Calculated properties

Within r2SCAN + transition-state theory, interstitial H in amorphous Ga-Zn oxide (Ga:Zn = 1:2) (156-atom sample no. 7) (remark: a learned potential made the glass; the activation energy is too high, to judge by measurements) is found to have a log10 of the defect's diffusivity in cm²/s (at 100 °C, Fermi level at the conduction band minimum, with trapping at charge -1) of -19.7, a log10 of the defect's diffusivity in cm²/s (at 200 °C, Fermi level at the conduction band minimum, with trapping at charge -1) of -15.7, a log10 of the defect's diffusivity in cm²/s (at 300 °C, Fermi level at the conduction band minimum, with trapping at charge -1) of -13.2 and a log10 of the defect's diffusivity in cm²/s (at 400 °C, Fermi level at the conduction band minimum, with trapping at charge -1) of -11.4.
Within r2SCAN + transition-state theory, H_i in a-In-Ga-Zn-O (In:Ga:Zn = 4:2:3) (realization no. 2 of the 168-atom cell) (remark: a learned potential made the glass; the activation energy is too high, to judge by measurements) is found to have a log10 of the defect's diffusivity in cm²/s (charge +1, at 100 °C) of -20.5, a log10 of the defect's diffusivity in cm²/s (charge +1, at 200 °C) of -16.3, a log10 of the defect's diffusivity in cm²/s (charge +1, at 300 °C) of -13.6 and a log10 of the defect's diffusivity in cm²/s (charge +1, at 400 °C) of -11.7.
Within HSE06 + transition-state theory with r2SCAN prefactors, H at an interstitial site in a-InGaZnO₄ (realization no. 4 of the 168-atom cell) (remark: a learned potential made the glass; the activation energy is too high, to judge by measurements; the highest saddle's energy is only estimated) is found to have a log10 of the defect's diffusivity in cm²/s (charge +1, at 100 °C) of -20.0, a log10 of the defect's diffusivity in cm²/s (charge +1, at 200 °C) of -15.8, a log10 of the defect's diffusivity in cm²/s (charge +1, at 300 °C) of -13.1 and a log10 of the defect's diffusivity in cm²/s (charge +1, at 400 °C) of -11.2.
V_O defect in amorphous In-Ga-Zn oxide, In/Ga/Zn = 2/1/2 (realization no. 3 of the 161-atom cell) was studied in DD-PBE0 + transition-state theory with r2SCAN prefactors (remark: a learned potential made the glass; not checked against measurements), where its log10 of the defect's diffusivity in cm²/s (at 100 °C, Fermi level at the conduction band minimum, with trapping at charge 0) equals -23.4, its log10 of the defect's diffusivity in cm²/s (at 200 °C, Fermi level at the conduction band minimum, with trapping at charge 0) equals -18.5, its log10 of the defect's diffusivity in cm²/s (at 300 °C, Fermi level at the conduction band minimum, with trapping at charge 0) equals -15.2 and its log10 of the defect's diffusivity in cm²/s (at 400 °C, Fermi level at the conduction band minimum, with trapping at charge 0) equals -13.0.
H interstitial in amorphous Ga-Zn-O (Ga:Zn = 1:1) (realization no. 5 of the 162-atom cell) was studied in r2SCAN + transition-state theory (remark: a learned potential made the glass; the activation energy is too high, to judge by measurements), where its log10 of the defect's diffusivity in cm²/s (charge +1, at 100 °C) equals -15.0, its log10 of the defect's diffusivity in cm²/s (charge +1, at 200 °C) equals -12.3, its log10 of the defect's diffusivity in cm²/s (charge +1, at 300 °C) equals -10.5 and its log10 of the defect's diffusivity in cm²/s (charge +1, at 400 °C) equals -9.3.
H interstitial in amorphous In-Zn-O (In:Zn = 1:3) (realization no. 3 of the 153-atom cell) was studied in HISS + transition-state theory with r2SCAN prefactors (remark: a learned potential made the glass; the activation energy is too high, to judge by measurements), where its log10 of the defect's diffusivity in cm²/s (charge +1, at 100 °C) equals -21.8, its log10 of the defect's diffusivity in cm²/s (charge +1, at 200 °C) equals -17.4, its log10 of the defect's diffusivity in cm²/s (charge +1, at 300 °C) equals -14.5 and its log10 of the defect's diffusivity in cm²/s (charge +1, at 400 °C) equals -12.5.
Within HSE06 + transition-state theory with r2SCAN prefactors, V_O defect in amorphous In-Ga-Zn oxide, In/Ga/Zn = 1/1/2 (realization no. 6 of the 162-atom cell) (remark: a learned potential made the glass; not checked against measurements) is found to have a log10 of the defect's diffusivity in cm²/s (at 100 °C, Fermi level at the conduction band minimum, with trapping at charge 0) of -15.9, a log10 of the defect's diffusivity in cm²/s (at 200 °C, Fermi level at the conduction band minimum, with trapping at charge 0) of -12.9, a log10 of the defect's diffusivity in cm²/s (at 300 °C, Fermi level at the conduction band minimum, with trapping at charge 0) of -10.9 and a log10 of the defect's diffusivity in cm²/s (at 400 °C, Fermi level at the conduction band minimum, with trapping at charge 0) of -9.6.
an O vacancy in amorphous In-Ga-Zn oxide (In:Ga:Zn = 1:3:2) (168-atom sample no. 8) was studied in HSE06 + transition-state theory with r2SCAN prefactors (remark: a learned potential made the glass; not checked against measurements), where its log10 of the defect's diffusivity in cm²/s (charge +2, at 100 °C) equals -22.3, its log10 of the defect's diffusivity in cm²/s (charge +2, at 200 °C) equals -17.8, its log10 of the defect's diffusivity in cm²/s (charge +2, at 300 °C) equals -14.9 and its log10 of the defect's diffusivity in cm²/s (charge +2, at 400 °C) equals -12.9.
V_O defect in amorphous In-Ga-Zn oxide, In/Ga/Zn = 2/1/1 (realization no. 1 of the 171-atom cell) was studied in HSE06 (relaxed in HSE06) + transition-state theory with r2SCAN prefactors (remark: a learned potential made the glass; not checked against measurements; corrected for the glass's own relaxation), where its log10 of the defect's diffusivity in cm²/s (charge +2, at 100 °C) equals -19.9, its log10 of the defect's diffusivity in cm²/s (charge +2, at 200 °C) equals -15.8, its log10 of the defect's diffusivity in cm²/s (charge +2, at 300 °C) equals -13.1 and its log10 of the defect's diffusivity in cm²/s (charge +2, at 400 °C) equals -11.3.
V_O defect in amorphous In-Ga-Zn oxide, In/Ga/Zn = 1/3/6 (realization no. 7 of the 154-atom cell) was studied in r2SCAN + transition-state theory (remark: a learned potential made the glass; not checked against measurements), where its log10 of the defect's diffusivity in cm²/s (at 100 °C, Fermi level at the conduction band minimum, with trapping at charge 0) equals -27.5, its log10 of the defect's diffusivity in cm²/s (at 200 °C, Fermi level at the conduction band minimum, with trapping at charge 0) equals -22.2, its log10 of the defect's diffusivity in cm²/s (at 300 °C, Fermi level at the conduction band minimum, with trapping at charge 0) equals -18.7 and its log10 of the defect's diffusivity in cm²/s (at 400 °C, Fermi level at the conduction band minimum, with trapping at charge 0) equals -16.3.
V_O in a-Ga₂O₃ (realization no. 1 of the 180-atom cell) was studied in DD-PBE0 + transition-state theory with r2SCAN prefactors (remark: a learned potential made the glass; not checked against measurements; the highest saddle's energy is only estimated), where its log10 of the defect's diffusivity in cm²/s (at 100 °C, Fermi level at the conduction band minimum, with trapping at charge 0) equals -49.1, its log10 of the defect's diffusivity in cm²/s (at 200 °C, Fermi level at the conduction band minimum, with trapping at charge 0) equals -38.8, its log10 of the defect's diffusivity in cm²/s (at 300 °C, Fermi level at the conduction band minimum, with trapping at charge 0) equals -32.1 and its log10 of the defect's diffusivity in cm²/s (at 400 °C, Fermi level at the conduction band minimum, with trapping at charge 0) equals -27.4.
V_O in a-In-Ga-O (In:Ga = 1:1) (realization no. 3 of the 180-atom cell) was studied in HSE06 (relaxed in HSE06) + transition-state theory with r2SCAN prefactors (remark: a learned potential made the glass; not checked against measurements; corrected for the glass's own relaxation), where its log10 of the defect's diffusivity in cm²/s (charge +2, at 100 °C) equals -24.5, its log10 of the defect's diffusivity in cm²/s (charge +2, at 200 °C) equals -19.7, its log10 of the defect's diffusivity in cm²/s (charge +2, at 300 °C) equals -16.5 and its log10 of the defect's diffusivity in cm²/s (charge +2, at 400 °C) equals -14.3.